Calculated properties

| crystal | space group | case | theory | remark | result |
|---|---|---|---|---|---|
| Co | P6_3/mmc | in shear on (0001) along [2-1-10], other stresses relaxed | PBEsol | this method missed its lab check; in PBEsol an instability sets in before the peak | ideal shear strength (ISS) taken as the first peak in true stress 10.5 GPa; τ_ideal/G 0.093 |
| HfC | Fm-3m | in shear on (001) along [110], other stresses relaxed | r2SCAN | this method missed its lab check | ideal shear strength (ISS) taken as the first peak in true stress 32.5 GPa; τ_ideal/G 0.173 |
| HfO2 | Pca2_1 | polar orthorhombic structure, axes b < c < a, in shear on (001) along [010], other stresses relaxed | RPBE | the same calculation in r2SCAN missed its lab check | ideal shear strength (ISS) taken as the first peak in true stress 7.41 GPa |
| InP | F-43m | ordered alloy with Sn on 1 of 8 In sites, neutral In7SnP8 cell of symmetry F-43m, in shear on (111) along [11-2], other stresses relaxed | HSE06 on r2SCAN geometries | not checked against measurements; a rough estimate, from a coarse k-mesh; another distortion may set in much earlier; earlier instabilities weren't tested | theoretical strength in shear τth (estimated at the strain of the r²SCAN stress peak) 3.98 GPa |
| TaAl3 | I4/mmm | D022 structure, under a constant hydrostatic tension of 2 GPa, in shear on (001) along [010], other stresses relaxed, stress and strain counted from the hydrostatic state | PBEsol | not checked against measurements; in r2SCAN an instability sets in before the peak | ideal shear strength (ISS) taken as the first peak in true stress 16.7 GPa; engineering shear strain at peak shear stress 28 % |
| Al3Pd2 | P-3m1 | D513 structure, in shear on (0001) along [-12-10], other stresses relaxed | r2SCAN | this method missed its lab check; the indices depend on the axes' setting, which may be turned 180° about c from the usual one | ideal shear strength (ISS) taken as the first peak in true stress 10.3 GPa; τ_ideal/G 0.140 |
| SiC | F-43m | in shear on (001) along [110], other stresses relaxed | r2SCAN | this method missed its lab check | ideal shear strength (ISS) taken as the first peak in true stress 50.1 GPa; τ_ideal/G 0.191 |
| AlNi | Pm-3m | in shear on (110) along [1-10], other stresses relaxed | r2SCAN | this method missed its lab check; in r2SCAN an instability sets in before the peak | ideal shear strength (ISS) taken as the first peak in true stress 21.9 GPa; τ_ideal/G 0.518 |
| Fe | Im-3m | in shear on (123) along [-1-11], other stresses relaxed | PBEsol | this method missed its lab check; functionals differ widely for this metal | ideal shear strength (ISS) taken as the first peak in true stress 8.92 GPa; τ_ideal/G 0.099 |
| CoSi2 | Fm-3m | fluorite-type structure, in shear on (110) along [1-10], other stresses relaxed | PBEsol | the same calculation in r2SCAN missed its lab check; in r2SCAN an instability sets in before the peak | ideal shear strength (ISS) taken as the first peak in true stress 28.5 GPa |
| TaN | P-62m | ε-phase structure, in shear on (01-10) along [0001], other stresses relaxed | PBEsol | the same calculation in r2SCAN missed its lab check; in r2SCAN an instability sets in before the peak | ideal shear strength (ISS) taken as the first peak in true stress 31.6 GPa |
| AlMo3 | Pm-3n | Cr3Si-type structure, in shear on (001) along [010], other stresses relaxed | r2SCAN | this method missed its lab check | ideal shear strength (ISS) taken as the first peak in true stress 24.1 GPa; τ_ideal/G 0.216 |
| AlFe | Pm-3m | in shear on (110) along [001], other stresses relaxed | PBEsol | the same calculation in r2SCAN missed its lab check; in r2SCAN an instability sets in before the peak | ideal shear strength (ISS) taken as the first peak in true stress 23.0 GPa |
| BeSe | F-43m | in shear on (111) along [-1-12], other stresses relaxed | HSE06 on r2SCAN geometries | the same calculation in r2SCAN missed its lab check | theoretical strength in shear τth (estimated at the strain of the r²SCAN stress peak) 14.6 GPa |
| PdSi | Pnma | MnP-type structure, axes b < a < c, in shear on (010) along [100], other stresses relaxed | PBEsol | the same calculation in r2SCAN missed its lab check | ideal shear strength (ISS) taken as the first peak in true stress 9.95 GPa |
| GaN | F-43m | in shear on (111) along [1-10], other stresses relaxed | PBEsol | the same calculation in r2SCAN missed its lab check | ideal shear strength (ISS) taken as the first peak in true stress 16.6 GPa |
| HfB2 | P6/mmm | AlB2-type structure, in shear on (0001) along [2-1-10], other stresses relaxed | PBEsol | the same calculation in r2SCAN missed its lab check | ideal shear strength (ISS) taken as the first peak in true stress 45.1 GPa |
| AlAs | F-43m | under a constant hydrostatic pressure of 8 GPa, in shear on (111) along [11-2], other stresses relaxed, stress and strain counted from the hydrostatic state | HSE06 on r2SCAN geometries | not checked against measurements | theoretical strength in shear τth (estimated at the strain of the r²SCAN stress peak) 4.71 GPa |
| AlSb | F-43m | in shear on (111) along [-1-12], other stresses relaxed | RPBE | the same calculation in r2SCAN missed its lab check | ideal shear strength (ISS) taken as the first peak in true stress 6.47 GPa |
| BeTe | F-43m | in shear on (111) along [-1-12], other stresses relaxed | PBEsol | the same calculation in r2SCAN missed its lab check | ideal shear strength (ISS) taken as the first peak in true stress 11.0 GPa |
| AlN | P63mc | ordered alloy with C on 1 of 8 Al sites, wurtzite structure, neutral Al7CN8 cell of symmetry Cm, in shear on (10-10) along [-12-10], other stresses relaxed | r2SCAN | not checked against measurements; the cell distorts with no load, and only one orientation of that was followed; earlier instabilities weren't tested | ideal shear strength (ISS) taken as the first peak in true stress 14.2 GPa; engineering shear strain at peak shear stress 19 %; Δτ_ideal/τ_ideal(pure host) -28.9 % |
| CdS | F-43m | in shear on (111) along [1-10], other stresses relaxed | RPBE | the same calculation in r2SCAN missed its lab check | ideal shear strength (ISS) taken as the first peak in true stress 2.87 GPa |
| Mo2C | Pbcn | ζ-Fe2N-type structure, axes a < c < b, in shear on (010) along [100], other stresses relaxed | r2SCAN | this method missed its lab check; in r2SCAN an instability sets in before the peak | ideal shear strength (ISS) taken as the first peak in true stress 26.1 GPa; τ_ideal/G 0.138 |
| InAs | F-43m | in shear on (110) along [001], other stresses relaxed | HSE06 on r2SCAN geometries | the same calculation in r2SCAN missed its lab check | theoretical strength in shear τth (estimated at the strain of the r²SCAN stress peak) 9.52 GPa |